Computed values

Formula & System & Theory & Remark & Result \\
\hline
bare hexagonal La2O3(0001) & surface O atom (bonded to 4 La; 0.6 Å below the adsorbate-free surface's top heavy atom) beside intact adsorbed pyridine, coverage 0.83 per nm² & r²SCAN ΔSCF on r²SCAN+rVV10 geometries & its lab check passed, but had no case like this; a little less sure, as it converged slowly & core-level O 1s binding energy (from the vacuum level of the adsorbate-free surface, calibrated to one measured line) 532.99 eV \\
hydroxylated wurtzite ZnO(0001) with a bridging OH density of 5.6 × 10¹⁴ cm⁻² & surface O atom (bonded to Zn, and to Ga of the adsorbate; accepting an H bond from O; 0.6 Å above the adsorbate-free surface's top heavy atom) beside the adsorbed product of the step O-Ga(NMe2)2* + H2O → O-Ga(NMe2)(OH)* + HNMe2 (earlier: Ga(NMe2)3 monomer binds at O-H and loses NMe2 as HNMe2), coverage = 0.92/nm2 & PBEsol ΔSCF on r²SCAN+rVV10 geometries & its lab check passed, but had no case like this; the slab has an unscreened polarization field; the slab's own field lowers the top's lines by roughly 0.2 eV against the substrate's; the product may have lower forms & core-level O 1s binding energy (from the vacuum level of the adsorbate-free surface, calibrated to one measured line) 532.37 eV; core-level O 1s binding-energy shift (relative to the substrate's own line) -1.16 eV \\
AlN (0001) face with adsorbed fluorine (F/top-layer Al atomic ratio = 0.75) & O atom (bonded to 2 H, and to Al of the surface; donating 2 H bonds to F) of intact adsorbed H2O, coverage = 1.00/nm2 & PBEsol ΔSCF on r²SCAN+rVV10 geometries & its lab check passed, but had no case like this; the slab has an unscreened polarization field; the slab's own field lowers the top's lines by roughly 0.55 eV against the substrate's; a bond of the surface opens & core-level O 1s binding energy (from the vacuum level of the adsorbate-free surface, calibrated to one measured line) 540.39 eV \\
bare θ-TaN(0001), ending in Ta & O atom (in C6MoO6; bonded to C, and to 3 Ta of the surface; one of 2 alike) of reacted Mo(CO)6 (split into C5MoO5 (on Ta) and CO (on Ta)), coverage 1.12 per nm² & PBEsol ΔSCF on r²SCAN+rVV10 geometries & its lab check passed, but had no case like this; the surface is metastable, as it has a lower form; other products may be lower & core-level O 1s binding energy (from the Fermi level, calibrated to one measured line) 532.72 eV \\
Ru(0001)-p(2×2)-O (θ = 1/4, hcp sites) & O atom (bonded to C, and to Ru of the surface; one of 3 alike) of intact adsorbed Cr(CO)6, coverage = 0.99/nm2 & r²SCAN ΔSCF on r²SCAN+rVV10 geometries & its lab check passed, but had no case like this; at best metastable, as a reacted form is lower & core-level O 1s binding energy (from the Fermi level, calibrated to one measured line) 531.09 eV \\
hydroxylated monoclinic HfO2(001), with 7.6 bridging OH per nm² & O atom (in CHO2; bonded to C, and to Hf of the surface) of reacted HCOOH (split into CHO2 (on Hf) and H (on O)), coverage 0.95 per nm² & HSE06 ΔSCF on r²SCAN+rVV10 geometries & its lab check passed, but had no case like this; other products may be lower & core-level O 1s binding energy (from the vacuum level of the adsorbate-free surface, calibrated to one measured line) 537.04 eV; core-level O 1s binding-energy shift (relative to the substrate's own line) 1.73 eV \\
bare InP(110) surface & O atom (bonded to P and In of the surface) of reacted RuO4 (split into O3Ru (on In and P) and O (on In and P)), coverage = 0.68/nm2 & r²SCAN ΔSCF on r²SCAN+rVV10 geometries & its lab check passed, but had no case like this; other products may be lower & core-level O 1s binding energy (from the vacuum level of the adsorbate-free surface, calibrated to one measured line) 536.24 eV \\
amorphous SiO₂ sandwiched between Mo(110) electrodes with 1.8 additional O atoms/nm² & O atom (bonded to 1 Si at 1.57 Å and 1 La at 2.24 Å with an angle of 120°; bonded to the added La; 3.5 Å into the amorphous SiO2 from the electrode's outer plane) at La on Si's site (3.9 Å into the amorphous SiO2 from the electrode's outer plane) in a stack & r²SCAN ΔSCF & atoms' shifts narrowly missed their lab check; one small model of the interface; the stack has a lower, rebuilt form; includes a wider rearrangement of the stack; atoms move off their sites; the oxide's binding energies are probably too high & core-level O 1s binding energy (from the Fermi level, calibrated to one measured line) 529.70 eV \\
hydroxylated rutile SnO2(110), with 4.7 terminal OH and 4.7 bridging OH per nm² & surface O atom (bonded to 2 Sn, and to Zn of the adsorbate; 0.7 Å below the adsorbate-free surface's top heavy atom) beside the adsorbed product of the step O-H* + ZnEt2 → O-ZnEt* + C2H6, coverage 0.78 per nm² & HSE06 ΔSCF on r²SCAN+rVV10 geometries & its lab check passed, but had no case like this; the product may have lower forms & core-level O 1s binding energy (from the vacuum level of the adsorbate-free surface, calibrated to one measured line) 535.77 eV; core-level O 1s binding-energy shift (relative to the substrate's own line) -0.26 eV \\
(101) surface of α-cristobalite SiO₂ with a single-silanol density of 4.9 nm⁻² & O atom (in C2H6ClO3Si; bonded to O and Si) of the adsorbed product of the step O-SiMe2Cl* + O3 → O-SiMeCl(OOOMe)* (earlier: SiMe2Cl2 binds at O-H and loses Cl as HCl), coverage = 0.61/nm2 & HSE06 ΔSCF on r²SCAN+rVV10 geometries & its lab check passed, but had no case like this; the product may have lower forms; less sure, as electrons probably drifted into a level that the hole pulls down & core-level O 1s binding energy (from the vacuum level of the adsorbate-free surface, calibrated to one measured line) 538.95 eV; core-level O 1s binding-energy shift (relative to the substrate's own line) 1.00 eV \\
bare MgO(100) surface & surface O atom (bonded to 5 Mg, and to W of the adsorbate; 0.3 Å above the adsorbate-free surface's top heavy atom) beside the adsorbed product of the step WF6 → WF5* + F*, coverage = 0.71/nm2 & PBEsol ΔSCF on r²SCAN+rVV10 geometries & its lab check passed, but had no case like this; the product may have lower forms & core-level O 1s binding energy (from the vacuum level of the adsorbate-free surface, calibrated to one measured line) 534.47 eV; core-level O 1s binding-energy shift (relative to the substrate's own line) 0.43 eV \\
amorphous Ta2O5 with 4.7 OH per nm² & surface O atom (bonded to 2 Ta; 2.0 Å below the adsorbate-free surface's top heavy atom) beside the adsorbed product of the step O-Zr(C5H5)(NMe2)2* + H2O → O-Zr(C5H5)(NMe2)(OH)* + HNMe2 (earlier: ZrCp(NMe2)3 binds at O-H and loses NMe2 as HNMe2), coverage 0.79 per nm² & HSE06 ΔSCF on r²SCAN+rVV10 geometries & its lab check passed, but had no case like this; one small patch, and a learned potential made the glass; the surface is metastable, as it has a lower form; the product may have lower forms & core-level O 1s binding energy (from the vacuum level of the adsorbate-free surface, calibrated to one measured line) 534.67 eV; core-level O 1s binding-energy shift (relative to the substrate's own line) -0.65 eV \\